Simulation summary

Task: estimate the r²SCAN with independent particles and HSE06's gap, where absorption reaches 1 per μm result for tetragonal Sr3SnTe4 (I4/mmm, tetragonal) (gap: HSE06, wavelength: 589, thickness: 500).
Answer: photon energy at which the absorption coefficient reaches 1 μm⁻¹ 1.41 eV